Computed values

Al [Fm-3m], cleavage fracture on a (111) plane decorated with In_Al substitutional defects, 3.63 In per nm² or 1 per 4 primitive cells of the plane, neutral cell, cut between atomic planes 2.30 Å apart / PBEsol on rescaled r2SCAN geometries (remark: not checked against measurements) / change in unrelaxed cleavage energy per In atom with respect to the pristine crystal -0.53 eV / maximum traction under rigid separation (estimated at the r2SCAN peak-traction opening) 10.0 GPa / relative change in peak traction compared with the pure crystal, estimated at the r2SCAN peak opening -17.5 %